DFT results

crystal & case & theory & remark & result & measured \\
\hline
film of BeSe(110) on Bi4Ge3O12(110) & - & r2SCAN+rVV10 with HSE06 band edges & - & valence band offset of BeSe with respect to Bi4Ge3O12 1.66 eV & - \\
PdAs2 deposited on 4H-SiC(000-1) & - & r2SCAN with HSE06 band edges & this method failed its lab check & φBn 1.51 eV; φBp 1.62 eV & - \\
trigonal SiO2(10-10) covered by Bi2MoO6(120) & - & r2SCAN+rVV10 & - & shortest film–substrate distance 1.63 Å & - \\
c-BN(110) covered by TiCoSb(110) & - & r2SCAN+rVV10 & - & interface separation energy 1.25 J m-2; shortest film–substrate distance 1.89 Å; interface dipole barrier -1.27 eV & - \\
Cu(001) bonded to HfO2(101) (tetragonal zirconia structure) & - & r2SCAN+rVV10 & this method failed a lab check: a work of adhesion's change between two substrates & work of interfacial separation per unit area 1.08 J m-2; work of adhesion Wad (at most 2γ_metal) 1.08 J m-2; θc 118 ° & - \\
In2O3/GaN insulator-semiconductor interface & - & r2SCAN with hybrid band edges & a learned potential made the glass; this method failed a lab check: barrier for electrons & ΔEc (In2O3 relative to GaN) -1.885 eV & In2O3 on GaN: Schottky barrier for electrons 0.67 eV (298 K, Sn-doped In2O3 (ITO) contact, deposited at 1 sccm oxygen, ideality factor 1.75, I-V) \\
BeTe(110) covered by Pd4S(100) & - & r2SCAN+rVV10 & - & shortest film–substrate distance 2.21 Å; interface dipole barrier 0.38 eV & - \\
VAu2 deposited on SiGe(110) & - & r2SCAN & - & γ_int 0.65 J m-2 & - \\
rhombohedral MoS2(0001) covered by ZnAl2Se4(100) & - & r2SCAN+rVV10 & - & interface separation energy 0.16 J m-2; shortest film–substrate distance 3.38 Å; interface dipole barrier -0.12 eV & - \\
film of SrZnO2(001) on MgAl2O4(111) & - & r2SCAN+rVV10 with HSE06 band edges & - & valence band offset of SrZnO2 with respect to MgAl2O4 1.49 eV; conduction band offset of SrZnO2 with respect to MgAl2O4 -1.93 eV & - \\
Pd3B deposited on BP(001) & - & r2SCAN with HSE06 band edges & this method failed its lab check & φBn 1.38 eV; φBp 0.57 eV & - \\
VIr deposited on β-Ga2O3(001) & - & r2SCAN & - & γ_int 0.12 J m-2 & - \\
ZnSnAs2(100) covered by InP(100), lattice match 2 & - & r2SCAN+rVV10 & - & shortest cross-interface distance d_min 2.34 Å & - \\
NiAl(110) bonded to NiGe(011) (MnP type) & - & r2SCAN+rVV10 & - & work of interfacial separation per unit area 2.32 J m-2; work of adhesion Wad (at most 2γ_metal) 2.32 J m-2; θc 81 °; film–substrate separation 1.72 Å & - \\
P-6m2 WN(10-10) on Pnma YAlO3(100) & - & r2SCAN+rVV10 with HSE06 band edges & this method failed a lab check: a barrier's change between two metals on one substrate & φBn 3.24 eV; φBp 4.11 eV & - \\
R-3c GaF3(10-14) on Cmc21 Sr2Nb2O7(010) & - & r2SCAN+rVV10 & - & interface separation energy 1.02 J m-2; shortest film–substrate distance 1.99 Å; interface dipole barrier 3.52 eV & - \\
F as an interstitial at the interface of TiN(111) on 4H-SiC(0001) & 0.76×10¹⁴ per cm² & r2SCAN & the contact is strongly strained; the reference site may not be converged; an idealized interface; this method failed its lab check on Si and Ge & interface segregation energy relative to bulk 4H-SiC -1.54 eV; E(solute at interface) − E(solute in bulk TiN) -1.32 eV & - \\
YSi deposited on AlP(110) & - & r2SCAN with HSE06 band edges & this method failed a lab check: a barrier's change between two contacts on one III–V crystal; this method failed a lab check: a barrier's change between two nitrides or other such compounds on Si or Ge & φBn 0.63 eV; φBp 1.63 eV & - \\
MoSe2(0001) covered by TmN(100) & - & r2SCAN+rVV10 & - & interface separation energy 0.58 J m-2; shortest film–substrate distance 3.14 Å; interface dipole barrier -0.68 eV & - \\
AuSn deposited on AlGaN2(000-1) & - & r2SCAN & - & γ_int 1.87 J m-2 & - \\
Fm-3m LiF(100) on F-43m ZnS(110) & - & r2SCAN+rVV10 with HSE06 band edges & - & valence band offset of LiF with respect to ZnS -3.80 eV; conduction band offset of LiF with respect to ZnS 4.65 eV & - \\
SrTl(111)/CrCl3(0001) Schottky contact & - & r2SCAN+rVV10 with HSE06 band edges & this method failed a lab check: a barrier's change between two metals on one substrate & φBn 1.05 eV; φBp 2.86 eV & - \\
Ge(100) covered by Ti(10-11) & - & r2SCAN+rVV10 & - & shortest film–substrate distance 2.54 Å; interface dipole barrier -0.27 eV & - \\
film of RbHoS2(10-14) on Ta2O5(100) & - & r2SCAN+rVV10 with HSE06 band edges & 4f levels left out & valence band offset of RbHoS2 with respect to Ta2O5 2.70 eV; conduction band offset of RbHoS2 with respect to Ta2O5 1.17 eV & - \\